DFT results

formula & symmetry & functional & result \\
\hline
copper tin telluride (Cu$_4$SnTe$_4$) & P-1, no. 2 & r2SCAN+rVV10 & density ρ 6.64 g/cm³; energy above the lowest-energy combination of other phases 36 meV per atom; cohesive energy 3.43 eV atom⁻¹; D(E$_F$) 0.31 per eV per atom \\
zinc chromium sulfide (Zn$_2$CrS$_4$) & P2$_1$/m, no. 11 & r2SCAN+rVV10 & density ρ 3.85 g/cm³; energy above the lowest-energy combination of other phases 74 meV per atom; cohesive energy 3.66 eV atom⁻¹ \\
intermetallic TiMo$_2$In & Cmc2$_1$, no. 36 & r²SCAN & density ρ 8.29 g/cm³; energy above the lowest-energy combination of other phases 46 meV per atom; cohesive energy 4.73 eV atom⁻¹; D(E$_F$) 0.53 per eV per atom \\
titanium platinum phosphide (Ti$_3$PtP$_2$) & Pnma, no. 62 & r2SCAN+rVV10 & density ρ 7.37 g/cm³; energy above the lowest-energy combination of other phases 50 meV per atom; cohesive energy 5.85 eV atom⁻¹; D(E$_F$) 0.63 per eV per atom \\